Si-terminated bare CoSi2(111) surface (outermost trilayer Si-Co-Si), surface Co atom (bonded to 7 Si, and to Cl of the adsorbate; 0.5 Å below the adsorbate-free surface's top heavy atom; one of 2 alike) beside reacted SOCl2 (split into OS (on Co and Si) and 2 × Cl (on Co and Si)), θ = 0.91 nm⁻² | r2SCAN ΔSCF on r2SCAN+rVV10 geometries (remark: its lab check passed, but had no case like this; other products may be lower) | core-level Co 2p3/2 binding-energy shift (relative to the substrate's own line) -0.26 eV | initial-state part of the Co 2p3/2 shift (relative to the substrate's own line) -0.09 eV | final-state (screening) part of the Co 2p3/2 shift (relative to the substrate's own line) -0.17 eV
bare Co(0001), surface Co atom (bonded to 9 Co, and to Cl of the adsorbate; 0.1 Å above the adsorbate-free surface's top heavy atom; one of 3 alike) beside reacted SiHCl3 (split into Cl2Si (on Co), H (on Co) and Cl (on Co)), coverage 1.19 per nm² | r2SCAN ΔSCF on r2SCAN+rVV10 geometries (remark: its lab check passed, but had no case like this; other products may be lower; about the mean of a spin-split line) | core-level Co 2p3/2 binding-energy shift (relative to the substrate's own line) -0.12 eV | initial-state part of the Co 2p3/2 shift (relative to the substrate's own line) -0.12 eV | final-state (screening) part of the Co 2p3/2 shift (relative to the substrate's own line) 0.00 eV